Q: What does SCAN give for trigonal CdMg3S2Se2 (space group P3m1)?
A: The calculated E_gap is 2.54 eV.

Task: estimate the PBE0 result for orthorhombic SiGe (space group Pnma) (uniaxial strain ∥ [010]: +2%).
Answer: calculated E_gap 1.32 eV
Experimentally, Si0.5Ge0.5 (alloy, amorphous) has an optical gap of 1.45 eV (film, hydrogenated a-Si,Ge:H, about 50 at.% Ge, glow discharge, Tauc plot).

Task: estimate the GGA-PBEsol result for trigonal Al2BP3 (space group P3m1).
Answer: volume 17.5 Å³ per atom

Task: estimate the GGA-PBE result for monoclinic RuNiSi2 (space group P21) ((100) in-plane biaxial strain of +1.6%).
Answer: energy difference ΔE with respect to the unstrained lattice 6.420 meV atom⁻¹ and mean in-plane stress (negative in compression) 5.109 GPa